Calculated properties

When the reaction [C2H5O]* + HfCl4 → Cl* + [C2H5O]HfCl3* at a full inhibitor layer of ethanol (bound by EtOH → C2H5O* + ½ H2; 5.7 per nm²), less one molecule per cell, on clean Ru(0001) (1.57 nm² cell) is calculated with rev-vdW-DF2//r2SCAN+rVV10 (remark: not checked against measurements), the ΔE$_{rxn}$ (separated reactants → adsorbed products) is -2.60 eV.